DFT results

crystal & symmetry & method & result \\
\hline
Sc2TeSe2 & Immm & r²SCAN+rVV10 & scandium phonon band centre 193 cm⁻¹; tellurium phonon band centre 94 cm⁻¹; selenium phonon band centre 143 cm⁻¹ \\
CuZnCr4Se8 & F-43m & r2SCAN meta-GGA & copper phonon band centre 135 cm⁻¹; zinc phonon band centre 147 cm⁻¹; chromium phonon band centre 214 cm⁻¹; selenium phonon band centre 159 cm⁻¹ \\
Zr2FeNiSb2 & I-42d & r2SCAN meta-GGA & zirconium phonon band centre 179 cm⁻¹; iron phonon band centre 233 cm⁻¹; nickel phonon band centre 196 cm⁻¹; antimony phonon band centre 155 cm⁻¹ \\
Hf2TiO6 & P4_2/mnm & r2SCAN meta-GGA & hafnium phonon band centre 149 cm⁻¹; titanium phonon band centre 291 cm⁻¹; oxygen phonon band centre 439 cm⁻¹ \\
In4SbAs3 & P-43m & r²SCAN+rVV10 & average phonon wavenumber 138 cm⁻¹; Debye temperature from the mean phonon frequency 265 K; width of the widest forbidden frequency range between phonon bands 0 cm⁻¹; zero-point energy 25.7 meV atom⁻¹; c_V(298 K) 0.237 J g⁻¹ K⁻¹ \\
Y2TeSe2 & Immm & r²SCAN+rVV10 & yttrium phonon band centre 140 cm⁻¹; tellurium phonon band centre 90 cm⁻¹; selenium phonon band centre 139 cm⁻¹ \\
MnScInF6 & P312 & r²SCAN+U & manganese phonon band centre 194 cm⁻¹; scandium phonon band centre 300 cm⁻¹; indium phonon band centre 50 cm⁻¹; fluorine phonon band centre 251 cm⁻¹ \\
YSn2 & Cmcm & r2SCAN meta-GGA & yttrium phonon band centre 132 cm⁻¹; tin phonon band centre 101 cm⁻¹ \\